crystal  space group  method  net magnetic moment [μB per atom]
BeAl2O4  Pnma, No. 62  r²SCAN  0.00